Crystal, Case, Functional, Remark, Result
MoF₆/Mo₅Si₃(110) (Si-terminated), -, rev-vdW-DF2, -, closest F(ads)–Si(surf) contact 1.74 Å; closest F(ads)–Mo(surf) contact 2.21 Å; longest Mo–F bond in the adsorbed species 2.21 Å
Mo atom dissolved interstitially in amorphous Ru₅₀Ta₅₀, "geometry-optimized from the largest cavities, site average", PBEsol on r²SCAN geometries, not checked against measurements; a learned potential made the glass, "E_sol vs. bulk Mo 0.47 eV; solution energy at the saddle point of the lowest-barrier hop, relative to bulk Mo 2.09 eV"
sapphire (Al₂O₃), Se-on-O substitution (SeO), DD-RSH-CAM, this charge state isn't settled, "dNN(Se–O) at q = +6 1.66 Å; Se off-site displacement, q = +6 1.19 Å; dNN(Se–O) at q = +5 1.68 Å; Se off-site displacement, q = +5 1.29 Å; dNN(Se–O) at q = +4 1.72 Å; Se off-site displacement, q = +4 1.28 Å"
am-In₂O₃, "O atom (neighbours In at 2.08 Å (which has 6 O), In at 2.15 Å (5 O), In at 2.16 Å (5 O), In at 2.26 Å (6 O)), pristine structure from quench run 1, 1 eV line broadening, absolute energy scale set by the measured peak of ZnO", r²SCAN with half a core hole, such values missed their lab check; a learned potential made the glass, X-ray absorption onset E_onset at the O K edge (0.25 Mb criterion) 531.67 eV; centroid energy of the O K-edge absorption spectrum between 528 and 548 eV 538.57 eV; 1st peak energy in O K-XANES (of 2 peaks) 533.6 eV; O K-edge NEXAFS peak energy (2nd peak out of 2) 538.3 eV